Simulation summary

When 8H-ZnS (space group P63mc) (at 6 GPa) is calculated with HSE06, the calculated smallest direct gap is 3.711 eV. Measurements on ZnS (8H, P63mc) at ambient pressure find a band gap of 3.83 eV.

We ran r2SCAN+SOC on RbAgC2 (space group P4/mmm) (on the lattice of KAgC2) and found that its calculated smallest direct gap is 2.678 eV.

We ran HSE06 on YScAl2N4 (space group C2/m) (+1.2% equibiaxial strain in (010)) and found that its calculated smallest direct gap is 2.682 eV.

When ordered Cd0.75Zn0.25S0.5Te0.5 (space group P3m1) (at p = 3 GPa) is calculated with optB88-vdW+U (remark: doubtful: the gap is so narrow that the bands may be crossed or inverted), the calculated smallest direct gap is 0.050 eV.